First-principles data

At the LAK level, Ni$_{5}$Co$_{4}$Fe$_{3}$ (P4/mmm, No. 123) (remark: doubtful: it includes the strain energy of another functional's geometry) shows a formation energy of -0.04 eV per atom.
At the vdW-DF3-opt1 level, Ti2VAu (P42/mmc) shows a formation energy of -0.29 eV per atom.
According to r2SCAN+D3(BJ), In$_{3}$B$_{3}$N$_{4}$As$_{2}$ (Amm2, No. 38) has a formation energy of 0.00 eV per atom.
At the MS2 level, Sr2GaSiN (P21/m) (remark: doubtful: it includes the strain energy of another functional's geometry) shows a formation energy of -0.57 eV per atom.
According to MS0, Al$_{4}$Cu$_{2}$Rh (Cmmm, No. 65) has a formation energy of -0.57 eV per atom.
According to rMS-RPBEl, Zn$_{2}$Sn$_{3}$SeTe$_{4}$ (R3m, No. 160) (remark: doubtful: it includes the strain energy of another functional's geometry) has a formation energy of -0.21 eV per atom.
At the PBEsol level, PbSn5Se6 (C2/m) shows a formation energy of -0.46 eV per atom.
According to r²SCAN, FePt$_{2}$Si (Fmmm, No. 69) has a formation energy of -0.46 eV per atom.